DFT results

PBEsol at r²SCAN's lattice run on AlN, O_N–Y_Al, q = -1, point group C1, approximately Cs finished: mean distance from O to 2 Al neighbours (for the defect's O) = 1.774 Å